First-principles data

r2SCAN+rVV10 run on β-phase Si3N4(0001) with surface group densities of 6.0 nm⁻² (NH2) and 6.0 nm⁻² (NH), reaction N-H* + Si2Cl6 → N-SiCl3* + SiHCl3 (first ligand exchange; SiCl3 = trichlorosilyl), A = 1.50 nm² per surface cell (remark: this method missed its lab check on barriers; a higher saddle may lie on the way; other bonds change too) finished: activation barrier (from the adsorbed state) = 1.29 eV, overall barrier (largest rise from any state to a later one, desorption included) = 1.29 eV
PBEsol (partly with r2SCAN force constants) + T-matrix and Boltzmann transport run on magnesium oxide in Fm-3m, point defect C_O, neutral charge state, spin moment 2 μ_B, defect density 1×10²⁰ cm⁻³ (remark: the same calculation in r2SCAN missed its lab check; leaves out scattering by the defect's spin or reorientation; the change in the bonds probably reaches beyond the atoms calculated) finished: reduction of the lattice thermal conductivity at 300 K = 18 %, added thermal resistivity at 300 K = 4.2 m K/kW